{"compound": "a-SiO2 surface at a coverage of 4.1 OH/nm²", "system": "band of the symmetric C-H stretch of CH3 bonded to C (2 modes per cell) at the reacting site after the step O-H* + SiMe3(NEt2) → O-SiMe2(NEt2)* + CH4, slab model with a cell area of 1.5 nm²", "method": "DFT-PBEsol", "remark": "not checked against measurements; one small patch, and a learned potential made the glass; the product may have lower forms; rough, from few k-points", "IR intensity per cell summed over both in-plane directions [km/mol]": 18}